initially bare monoclinic HfO2(-111), after replacing 5.3 O per nm² by 2 F each, 1.31 nm² cell
functional: r2SCAN+rVV10
remark: from a provisional projection
ICOHP(F-Hf), mean for added F bonded to 2 Hf: -3.94 eV
mean BO(F–Hf) by ICOBI, added F bonded to 2 Hf: 0.41